According to r2SCAN+rVV10, WCl5 on non-crystalline Si3N4 with surface densities of 4.3 NH2 and 4.3 NH per nm² (molecular adsorption, coverage 0.86 nm⁻²) (remark: not checked against measurements; one small patch, and a learned potential made the glass; the surface is metastable, as it has a lower form; a bond of the surface opens) has an adsorption energy (negative if bound) of -2.28 eV.

According to r2SCAN+rVV10//rev-vdW-DF2, adsorbed CH3NCCH2 on Si-terminated NiSi2(111) (remark: the same calculation in rev-vdW-DF2 missed its lab check) has an adsorption energy E_ads (negative = bound) of -2.36 eV and a formation energy relative to CH4(g), NH3(g) and H2(g) of 3.33 eV.

At the RPBE//rev-vdW-DF2 level, CH3 adsorbed on Al-terminated RuAl(100) precovered with 7.4 CH3 per nm² (1.07 nm² cell) (remark: the same calculation in rev-vdW-DF2 missed its lab check on clean surfaces; the layer rearranges into a higher form than its reference, and a lower one may exist) shows an adsorption energy E_ads (negative = bound) of -0.68 eV and an adsorption energy relative to that on the clean surface (positive = destabilized) of 1.36 eV.

According to rev-vdW-DF2//r2SCAN+rVV10, Sn(NMe2)4 adsorbed on amorphous SiO2 with 4.1 OH per nm² (molecular adsorption, coverage 0.69 nm⁻²) (remark: the same calculation in r2SCAN+rVV10 missed its lab check; one small patch, and a learned potential made the glass; the surface is metastable, as it has a lower form; at best metastable, as a reacted form is lower in r2SCAN+rVV10) has an adsorption energy (negative if bound) of -1.53 eV.

At the HSE06-D3//r2SCAN+rVV10 level, SiCl4 on the clean wurtzite ZnO(10-10) surface (molecular adsorption, coverage 0.75 nm⁻²) (remark: not checked against measurements; at best metastable, as a reacted form is lower in r2SCAN+rVV10) shows an adsorption energy (negative if bound) of -0.78 eV.

According to rev-vdW-DF2//r2SCAN+rVV10, ZnEt2 adsorbed on fluorinated monoclinic HfO2(001), with 7.6 bridging F per nm² (molecular adsorption, coverage 0.95 nm⁻²) (remark: not checked against measurements; one of several forms of this termination; the surface is metastable, as it has a lower form) has an adsorption energy (negative if bound) of -0.87 eV.

At the rev-vdW-DF2 level, HI adsorbed on the N/Ti termination of TiN(100) (remark: this method missed its lab check) shows an adsorption energy E_ads (negative = bound) of -0.37 eV.

According to HSE06-D3//r2SCAN+rVV10, MeOH adsorbed on chlorinated rutile TiO2(110), with 2.6 terminal Cl and 2.6 bridging Cl per nm² (molecular adsorption, coverage 0.87 nm⁻²) (remark: not checked against measurements; depends on the slab's thickness) has an adsorption energy (negative if bound) of -1.48 eV.

According to HSE06-D3//r2SCAN+rVV10, HCOOH on the fully Si–H terminated 4H-SiC(0001) surface (molecular adsorption, coverage 1.02 nm⁻²) (remark: not checked against measurements) has an adsorption energy (negative if bound) of -0.21 eV.

According to RPBE-D3//r2SCAN+rVV10, Pt(MeCp)Me3 adsorbed on a free sheet of graphene (coverage 0.77 per nm², intact) (remark: not checked against measurements) has an adsorption energy (negative if bound) of -0.56 eV.

At the r2SCAN+rVV10 level, N2 adsorbed on fluorinated α-Al2O3(0001), with 15.3 bridging F per nm² (coverage 0.73 per nm², intact) (remark: not checked against measurements) shows an adsorption energy (negative if bound) of -0.10 eV.

At the RPBE-D3//r2SCAN+rVV10 level, CF3 adsorbed on bare Si(100), with buckled dimers (p(2×2)) (coverage 0.85 per nm², intact) (remark: the same calculation in r2SCAN+rVV10 missed its lab check; at best metastable, as a reacted form is lower in r2SCAN+rVV10) shows an adsorption energy (negative if bound) of -2.55 eV.

At the rev-vdW-DF2 level, SiF3N(CH3)2 adsorbed on Ni/Si-terminated NiSi(111) (remark: this method missed its lab check) shows an adsorption energy E_ads (negative = bound) of -0.67 eV and a formation energy relative to CH4(g), NH3(g), SiH4(g), HF(g) and H2(g) of -3.24 eV.

At the r2SCAN+rVV10 level, OH adsorbed on hydroxylated bixbyite In2O3(111), with 3.4 bridging OH per nm² (molecular adsorption, coverage 0.56 nm⁻²) (remark: not checked against measurements; a bond of the surface opens) shows an adsorption energy (negative if bound) of -1.27 eV.

At the RPBE level, MeSH adsorbed on bare NiAl(110) (molecular adsorption, coverage 1.08 nm⁻²) (remark: the same calculation in r2SCAN+rVV10 missed its lab check) shows an adsorption energy (negative if bound) of -0.12 eV.

At the RPBE//rev-vdW-DF2 level, C2H6 adsorbed on Si/Ti-terminated C54-TiSi2(131) (axes a < b < c) (remark: the same calculation in rev-vdW-DF2 missed its lab check) shows an adsorption energy E_ads (negative = bound) of -0.05 eV and a formation energy relative to CH4(g) and H2(g) of 0.77 eV.

According to r2SCAN+rVV10//rev-vdW-DF2, Cu(hfac)(cod) adsorbed on Cu(111) (cod: 1,5-cyclooctadiene, hfac: hexafluoroacetylacetonate) (remark: the same calculation in rev-vdW-DF2 missed its lab check; some starts fell apart, so it may be short-lived) has an adsorption energy E_ads (negative = bound) of -1.44 eV and a formation energy relative to Cu(s), CH4(g), H2O(g), HF(g) and H2(g) of 18.29 eV.

According to ωB97M-V//r2SCAN+rVV10, AlEt3 adsorbed on Si0.5Ge0.5(100), with OH on each dimer's Si and H on its Ge, on alternate sides of the row (molecular adsorption, coverage 0.82 nm⁻²) (remark: not checked against measurements; one random arrangement of the alloy; counts from the monomer, though the vapour can be largely dimers; at best metastable, as a reacted form is lower in r2SCAN+rVV10) has an adsorption energy (negative if bound) of -1.56 eV.

At the ωB97M-V//r2SCAN+rVV10 level, CF4 on AlN(0001), top Al atoms three-quarters NH2-terminated and one-quarter NH3-terminated (molecular adsorption, coverage 1.00 nm⁻²) (remark: not checked against measurements; the slab has an unscreened polarization field) shows an adsorption energy (negative if bound) of -0.21 eV.

According to RPBE-D3//r2SCAN+rVV10, WCl5 adsorbed on hydroxylated hexagonal La2O3(0001), with 10.0 OH per nm² (coverage 0.83 per nm², intact) (remark: not checked against measurements; one of several forms of this termination; the surface is metastable, as it has a lower form; a bond of the surface opens) has an adsorption energy (negative if bound) of -4.00 eV.

According to r2SCAN+rVV10, Si2H6/Ge(100)-(2×1)-Cl (one Cl bonded to each dimer atom) (molecular adsorption, coverage 0.78 nm⁻²) (remark: not checked against measurements; at best metastable, as a reacted form is lower in r2SCAN+rVV10) has an adsorption energy (negative if bound) of -0.23 eV.

At the optB88-vdW//rev-vdW-DF2 level, surface-bound CH3F on silicon-terminated tetragonal WSi2(112) (remark: the same calculation in rev-vdW-DF2 missed its lab check) shows an adsorption energy E_ads (negative = bound) of -0.26 eV and a formation energy relative to CH4(g), HF(g) and H2(g) of 0.81 eV.

According to RPBE//rev-vdW-DF2, the CF2O/Ir(111) adsorption system (remark: the same calculation in rev-vdW-DF2 missed its lab check) has an adsorption energy E_ads (negative = bound) of 0.44 eV and an E_f (vs. H2O(g), CH4(g), HF(g), H2(g)) of 3.43 eV.

According to rev-vdW-DF2, SiI2 adsorbed on Si/Ti-terminated Ti5Si3(0001) (remark: this method missed its lab check; the program warned about an electronic state; some starts fell apart, so it may be short-lived) has an adsorption energy E_ads (negative = bound) of -3.95 eV and a formation energy relative to HI(g), SiH4(g) and H2(g) of -4.04 eV.

At the optB88-vdW//rev-vdW-DF2 level, cyclo-CH(CH3)CH2CH2CH2CH2 adsorbed on Rh(211) (remark: the same calculation in rev-vdW-DF2 missed its lab check) shows an adsorption energy E_ads (negative = bound) of -0.95 eV and a formation energy relative to CH4(g) and H2(g) of 3.08 eV.

According to ωB97M-V//r2SCAN+rVV10, BCl3 on an isolated monolayer of MoS2 (molecular adsorption, coverage 0.72 nm⁻²) (remark: not checked against measurements) has an adsorption energy (negative if bound) of -0.44 eV.

According to rev-vdW-DF2, Al(CH3)Br2 adsorbed on the Al/Sc termination of Al3Sc(111) (remark: this method missed its lab check; some starts fell apart, so it may be short-lived) has an adsorption energy E_ads (negative = bound) of -1.91 eV and a formation energy w.r.t. Al(s) + HBr(g) + CH4(g) + H2(g) of -3.43 eV.

At the RPBE//rev-vdW-DF2 level, AlH3 adsorbed on Ru(0001) (remark: the same calculation in rev-vdW-DF2 missed its lab check) shows an adsorption energy E_ads (negative = bound) of -3.09 eV and an E_f relative to Al(s) and H2(g) of -1.79 eV.

At the rev-vdW-DF2 level, adsorbed SiO on Si-terminated Mo5Si3(110) (remark: this method missed its lab check) shows an adsorption energy E_ads (negative = bound) of -2.32 eV and a formation energy relative to H2O(g), SiH4(g) and H2(g) of -1.01 eV.

At the r2SCAN+rVV10 level, the MoF6/cubic TaN(100) adsorption system (bare surface, distorted) (molecular adsorption, coverage 0.65 nm⁻²) (remark: this method missed its lab check; the thin slab distorts; the surface is metastable, as it has a lower form; at best metastable, as a reacted form is lower in r2SCAN+rVV10) shows an adsorption energy (negative if bound) of -5.85 eV.

At the rev-vdW-DF2//r2SCAN+rVV10 level, NH3 adsorbed on GaAs(100)-(2×2), ending in As-S pairs (molecular adsorption, coverage 0.78 nm⁻²) (remark: not checked against measurements) shows an adsorption energy (negative if bound) of -0.47 eV.

At the optB88-vdW//rev-vdW-DF2 level, Mo(CH2CHCH2)Cp(CO)2 adsorbed on Mo(110) precovered with 1.7 (Cp) per nm² (in-plane cell area 1.75 nm²) (remark: the same calculation in rev-vdW-DF2 missed its lab check on clean surfaces; an adsorbed state may be short-lived) shows an adsorption energy E_ads (negative = bound) of -4.82 eV.